DFT results

[PBEsol on r2SCAN+rVV10 geometries] Wulff-shaped particle of tetragonal (P42/nmc) HfO2, with water at a chemical potential of -1.5 eV from a free molecule's energy at 0 K, from bulk and surface energies alone (remark: the same calculation in r2SCAN+rVV10 missed its lab check; rough under about 2 nm): equivalent sphere diameter below which it is more stable than the monoclinic (P21/c) phase (at that phase's density) = 0.85 nm
[RPBE//rev-vdW-DF2] CH3CH(CH)NC(CH3)O* on Co(0001) (remark: the same calculation in rev-vdW-DF2 missed its lab check): ΔE_f [CH4(g)/NH3(g)/H2O(g)/H2(g) reference] = 6.70 eV
[PW6B95-D3(BJ)//ωB97X-D3(BJ)] metathesis reaction RhCl(CO)2 + Zn(C2H5)2 → Rh(C2H5)(CO)2 + Zn(C2H5)Cl in the gas phase (remark: not checked against measurements): ΔH of reaction at 298 K = -91.8 kJ/mol
[r2SCAN ΔSCF] amorphous phase of In-Ga-Zn-O with 1:4:1 cation stoichiometry, O atom (of a hydroxyl; neighbours Ga at 1.85 Å (which has 4 O), In at 2.11 Å (5 O); H at 1.020 Å; 1.02 Å from the defect) at interstitial H (charge +1; as a hydroxyl; nearest metals In at 2.4 Å, Ga at 2.5 Å, Ga at 2.6 Å, Ga at 2.8 Å and Ga at 3.0 Å) (remark: a learned potential made the glass; without the cell's charged background, about 0.2 eV higher per unit of positive charge): O 1s core-level binding energy shift relative to the O average in the defect-free film = 1.17 eV